{"compound": "NbS4Ta", "space_group": "P-3m1, #164", "system": "superlattice with a 1 + 1 repeat", "method": "HSE06+D3(BJ)", "K_0 [GPa]": 60}
{"compound": "Au2ScTi", "space_group": "Pmm2, #25", "system": "superlattice with a 1 + 1 repeat", "method": "HSE", "K_0 [GPa]": 119}
{"compound": "Sr2Ni4GaGe", "space_group": "Pmm2", "system": "1 + 1 superlattice", "method": "PET-OMat-S (machine-learned potential)", "K_0 [GPa]": 57}
{"compound": "LiPdAu", "space_group": "Imma", "system": "1 + 1 superlattice", "method": "PET-MAD-S 1.6 (machine-learned potential)", "K_0 [GPa]": 93}